Cs2TeO4 (I4/mmm) by r²SCAN → lowest zone-centre optic mode frequency (negative when imaginary) 79.02 1/cm
TaCd$_{2}$N$_{3}$ (C2/m, No. 12) by SevenNet-0 (machine-learned potential) → lowest zone-centre optic mode frequency (negative when imaginary) -72.22 1/cm
zirconium orthogermanate (ZrGeO$_{4}$) (P2$_{1}$/c, No. 14) by MACE-MPA-0 (machine-learned potential) → lowest zone-centre optic mode frequency (negative when imaginary) 61.66 1/cm
PtPd2Ni6 (C2/m) by EAM (force field) → lowest zone-centre optic mode frequency (negative when imaginary) 75.53 1/cm
Zr2FeNi9 (P4/mmm) by PBEsol → lowest zone-centre optic mode frequency (negative when imaginary) 100.7 1/cm
BaLi$_{2}$GeO$_{4}$ (I-42m, No. 121) by PBEsol → lowest zone-centre optic mode frequency (negative when imaginary) 134.2 1/cm, mean clamped-ion dielectric constant 3.452, long-wavelength index of refraction (isotropic average) 1.858, double refraction (n$_{e}$ − n$_{o}$) 0.023
Au$_{7}$Al (P2/m, No. 10) by EAM (force field) → lowest zone-centre optic mode frequency (negative when imaginary) 53.03 1/cm
Al$_{3}$Cu$_{2}$Pt$_{3}$Ir (Pmm2, No. 25) by MACE-MPA-0 (machine-learned potential) → lowest zone-centre optic mode frequency (negative when imaginary) -139.9 1/cm
C$_{20}$H$_{10}$Br$_{8}$O$_{4}$ (P-1, No. 2) by rVV10 → lowest zone-centre optic mode frequency (negative when imaginary) 17.15 1/cm
Ca3Lu3As2PS3 (Cm) by PET-MAD-S 1.6 (machine-learned potential) → lowest zone-centre optic mode frequency (negative when imaginary) 89.38 1/cm
InGa5P2Sb4 (P3m1) by MACE-MPA-0 (machine-learned potential) → lowest zone-centre optic mode frequency (negative when imaginary) 27.16 1/cm
Al$_{5}$PtCo$_{4}$ (P4/mmm, No. 123) by SevenNet-l3i5 (machine-learned potential) → lowest zone-centre optic mode frequency (negative when imaginary) 57.75 1/cm
α-Y2Si2O7 (P-1), +1% uniaxial strain along [001] by r²SCAN → lowest zone-centre optic mode frequency (negative when imaginary) 53.09 1/cm, mean clamped-ion dielectric constant 3.281, long-wavelength index of refraction (isotropic average) 1.811; vs measured: unstrained Y2Si2O7 (phase not stated): refractive index 1.738 (at 589 nm, middle principal value)
PtWHf$_{2}$ (P4/mmm, No. 123) by BEEF-vdW → lowest zone-centre optic mode frequency (negative when imaginary) 94.35 1/cm
CoPt$_{3}$Fe$_{4}$ (C2/m, No. 12) by PET-OMat-S (machine-learned potential) → lowest zone-centre optic mode frequency (negative when imaginary) 69.66 1/cm
Ge$_{2}$SSe, nanosheet by PBEsol → lowest zone-centre optic mode frequency (negative when imaginary) 75.17 1/cm
Cs2PoBr6 (Fm-3m) by PBEsol → lowest zone-centre optic mode frequency (negative when imaginary) 24.07 1/cm, mean clamped-ion dielectric constant 4.054, long-wavelength index of refraction (isotropic average) 2.013, double refraction (n$_{e}$ − n$_{o}$) 0.000
Cd$_{4}$S$_{2}$SeTe (P3m1, No. 156) by MACE-MPA-0 (machine-learned potential) → lowest zone-centre optic mode frequency (negative when imaginary) 26.89 1/cm
Al$_{2}$Ir$_{3}$Ta (P4/mmm, No. 123) by PET-MAD-S 1.6 (machine-learned potential) → lowest zone-centre optic mode frequency (negative when imaginary) 80.45 1/cm
AlGa$_{2}$As$_{2}$P (Imm2, No. 44) by PET-MAD-S 1.6 (machine-learned potential) → lowest zone-centre optic mode frequency (negative when imaginary) 83.00 1/cm
sodium metaantimonite (NaSbO$_{2}$) (C2/c, No. 15) by MACE-MPA-0 (machine-learned potential) → lowest zone-centre optic mode frequency (negative when imaginary) 24.69 1/cm
Ir$_{2}$Ti (Fd-3m, No. 227) by HSE06 → lowest zone-centre optic mode frequency (negative when imaginary) -122.8 1/cm
ZnCd$_{3}$SeTe$_{3}$ (P3m1, No. 156) by PET-OMat-S (machine-learned potential) → lowest zone-centre optic mode frequency (negative when imaginary) 25.30 1/cm
Al$_{4}$CoPt$_{2}$ (P4/mmm, No. 123) by PBEsol → lowest zone-centre optic mode frequency (negative when imaginary) 99.49 1/cm
IrMoNb$_{2}$ (P4/mmm, No. 123) by PET-MAD-S 1.6 (machine-learned potential) → lowest zone-centre optic mode frequency (negative when imaginary) 99.19 1/cm
AlBa$_{2}$SiP (P2$_{1}$/m, No. 11) by PET-OMat-S (machine-learned potential) → lowest zone-centre optic mode frequency (negative when imaginary) 51.11 1/cm
VFeGaC (P63mc) by MACE-MPA-0 (machine-learned potential) → lowest zone-centre optic mode frequency (negative when imaginary) 76.04 1/cm
NaCd2AlTe4 (I-42m) by r²SCAN → lowest zone-centre optic mode frequency (negative when imaginary) 34.86 1/cm
HgPd$_{7}$ (Fm-3m, No. 225) by PET-MAD-S 1.6 (machine-learned potential) → lowest zone-centre optic mode frequency (negative when imaginary) 91.84 1/cm
CaAuGa3 (I4mm) by PET-OMat-S (machine-learned potential) → lowest zone-centre optic mode frequency (negative when imaginary) 57.13 1/cm
Ni$_{3}$CoFe (Imm2, No. 44) by EAM (force field) → lowest zone-centre optic mode frequency (negative when imaginary) 87.41 1/cm
Pt$_{7}$Cr$_{3}$ (C2/m, No. 12) by MACE-MPA-0 (machine-learned potential) → lowest zone-centre optic mode frequency (negative when imaginary) 68.81 1/cm